DFT results

formula & theory & remark & result \\
\hline
amorphous In30.5Zn11.9O57.6 & r2SCAN+rVV10 & a learned potential made the glass & ⟨Z*⟩ of In 3.24 e; ⟨Z*⟩ of O -2.15 e; ⟨Z*⟩ of Zn 2.14 e \\
amorphous Si63Ba20B17 oxide & r2SCAN+rVV10 & a learned potential made the glass & ⟨Z*⟩ of B 2.13 e; ⟨Z*⟩ of Ba 2.59 e; ⟨Z*⟩ of O -1.69 e; ⟨Z*⟩ of Si 3.17 e \\
amorphous As25Se60Te15 & r2SCAN+rVV10 & a learned potential made the glass & ⟨Z*⟩ of As 1.86 e; ⟨Z*⟩ of Se -0.95 e; ⟨Z*⟩ of Te 0.73 e \\
amorphous Nb–Bi–O (19.9 at.% Nb, 12.2 at.% Bi and 67.9 at.% O) & r2SCAN+rVV10 & a learned potential made the glass & ⟨Z*⟩ of Bi 4.61 e; ⟨Z*⟩ of Nb 6.04 e; ⟨Z*⟩ of O -2.59 e \\
amorphous GeTeSe2 & r2SCAN+rVV10 & a learned potential made the glass & ⟨Z*⟩ of Ge 2.43 e; ⟨Z*⟩ of Se -1.21 e; ⟨Z*⟩ of Te 0.06 e \\
amorphous Zn35.8In11.3O52.8 & r2SCAN+rVV10 & a learned potential made the glass & ⟨Z*⟩ of In 3.18 e; ⟨Z*⟩ of O -2.11 e; ⟨Z*⟩ of Zn 2.11 e \\
amorphous InTeSe (atomic ratio In:Te:Se = 7:24:69) & r2SCAN+rVV10 & a learned potential made the glass & ⟨Z*⟩ of In 3.28 e; ⟨Z*⟩ of Se -0.75 e; ⟨Z*⟩ of Te 1.26 e \\
amorphous Si–Al–O (26.4 at.% Si, 8.3 at.% Al and 65.3 at.% O) & r2SCAN+rVV10 & a learned potential made the glass; the cells have voids & ⟨Z*⟩ of Al 2.60 e; ⟨Z*⟩ of O -1.61 e; ⟨Z*⟩ of Si 3.18 e \\
amorphous Y65Zr19Hf10Ta6 oxide & r2SCAN+rVV10 & a learned potential made the glass & ⟨Z*⟩ of Hf 4.76 e; ⟨Z*⟩ of O -2.48 e; ⟨Z*⟩ of Ta 5.56 e; ⟨Z*⟩ of Y 3.81 e; ⟨Z*⟩ of Zr 4.92 e \\
amorphous Si94Mg6 oxynitride with 73% N & r2SCAN+rVV10 & a learned potential made the glass & ⟨Z*⟩ of Mg 2.07 e; ⟨Z*⟩ of N -2.32 e; ⟨Z*⟩ of O -1.95 e; ⟨Z*⟩ of Si 3.23 e \\
amorphous In–Si–Ge–O (29.4 at.% In, 6.5 at.% Si, 2.3 at.% Ge and 61.8 at.% O) & r2SCAN+rVV10 & a learned potential made the glass & ⟨Z*⟩ of Ge 3.39 e; ⟨Z*⟩ of In 3.26 e; ⟨Z*⟩ of O -2.02 e; ⟨Z*⟩ of Si 3.22 e \\
amorphous Si–O–N (40 at.% Si, 19.8 at.% O and 40.2 at.% N) & r2SCAN+rVV10 & a learned potential made the glass & ⟨Z*⟩ of N -2.28 e; ⟨Z*⟩ of O -1.93 e; ⟨Z*⟩ of Si 3.25 e \\